Computed values

Compound	System	Theory	Remark	Nuclear quadrupole coupling constant C_Q of ²H [MHz]	Electric-field-gradient (EFG) asymmetry η
amorphous 1:2:1 indium-gallium-zinc oxide	H atom (neighbours Zn at 1.78 Å (which has 4 O), In at 1.85 Å (5 O); nearest O at 2.27 and 2.36 Å) at an O vacancy with one H 2.3 Å away (charge -1; as H on metal; the missing O was bonded to 1 In, 2 Ga and 1 Zn; the metals nearest to the vacant site are Ga at 1.6 Å, In at 1.7 Å, Ga at 2.5 Å, Zn at 2.6 Å and In at 3.7 Å)	DFT-r2SCAN	such values missed their lab check, which had only other elements; a learned potential made the glass; metals trap two of the electrons, and in HSE06 such forms are almost never as stable as charge +1	0.066	0.19
amorphous In-Ga-Zn oxide (In:Ga:Zn = 2:1:2)	H atom (neighbours In at 1.76 Å (which has 4 O); nearest O at 2.65 and 2.79 Å) at an O vacancy holding one H (charge +1; as H on metal; the missing O was bonded to 2 In and 1 Zn; nearest metals In at 2.1 Å, Zn at 2.5 Å, Zn at 2.6 Å, In at 2.7 Å and Zn at 3.2 Å)	DFT-r2SCAN	such values missed their lab check, which had only other elements; a learned potential made the glass	0.053	0.12
a-InZnO (In:Zn = 1:1)	H atom (of a hydroxyl; nearest O at 0.984 and 1.83 Å; its O has Zn at 2.03 Å (which has 5 O), In at 2.27 Å (6 O), In at 2.36 Å (5 O)) at interstitial H (charge +1; as a hydroxyl; nearest metals Zn at 2.5 Å, Zn at 2.6 Å, Zn at 2.6 Å, In at 2.6 Å and In at 2.8 Å)	LAK on r²SCAN geometries	such values missed their lab check, which had only other elements; a learned potential made the glass	0.233	0.03
amorphous 1:4:1 indium-gallium-zinc oxide	H atom (of a hydroxyl; nearest O at 0.973 and 1.93 Å; its O has Ga at 1.92 Å (which has 5 O), Ga at 1.92 Å (5 O)) at an O vacancy holding two H (charge +2; as one H on metal and a hydroxyl; the missing O was bonded to 2 Ga and 1 Zn; nearest metals Ga at 1.8 Å, Ga at 1.9 Å, Zn at 2.6 Å, Ga at 2.9 Å and Ga at 3.7 Å)	HSE06 on r²SCAN geometries	such values missed their lab check, which had only other elements; a learned potential made the glass	0.263	0.07
a-GaZnO (Ga:Zn = 2:1)	H atom (of a hydroxyl; nearest O at 0.979 and 2.19 Å; its O has Ga at 1.86 Å (which has 4 O), Ga at 2.00 Å (5 O)) at interstitial H (charge -1; as a hydroxyl; nearest metals Ga at 2.4 Å, Ga at 2.6 Å, Ga at 2.9 Å, Zn at 3.0 Å and Ga at 3.1 Å)	LAK on r²SCAN geometries	such values missed their lab check, which had only other elements; a learned potential made the glass; metals trap two of the electrons	0.253	0.09
a-InGaO (In:Ga = 3:1)	H atom (neighbours In at 1.97 Å (which has 5 O), In at 2.12 Å (5 O), In at 2.38 Å (5 O); nearest O at 2.60 and 2.62 Å) at an O vacancy holding one H (charge +1; as H on metal; the missing O was bonded to 4 In; nearest metals In at 2.2 Å, In at 2.3 Å, In at 2.3 Å, In at 2.4 Å and In at 3.6 Å)	LAK on r²SCAN geometries	such values missed their lab check, which had only other elements; a learned potential made the glass	-0.024	0.59
am-In$_2$O$_3$	H atom (neighbours In at 1.91 Å (which has 5 O), In at 2.08 Å (5 O); nearest O at 2.65 and 2.69 Å) at an O vacancy holding one H (charge +1; as H on metal; the missing O was bonded to 4 In; nearest metals In at 2.1 Å, In at 2.1 Å, In at 2.4 Å, In at 2.5 Å and In at 3.5 Å)	DFT-r2SCAN	such values missed their lab check, which had only other elements; a learned potential made the glass	0.032	0.63
amorphous 3:1:2 indium-gallium-zinc oxide	H atom (neighbours Ga at 1.66 Å (which has 4 O), Zn at 1.70 Å (4 O); nearest O at 2.46 and 2.56 Å) at an O vacancy holding two H (charge 0; as two H on metals; the missing O was bonded to 2 In, 1 Ga and 1 Zn; nearest metals In at 2.0 Å, In at 2.2 Å, Ga at 2.3 Å, Zn at 2.8 Å and Ga at 3.3 Å)	HSE06 on r²SCAN geometries	such values missed their lab check, which had only other elements; a learned potential made the glass; includes a lasting rearrangement of the glass	0.088	0.15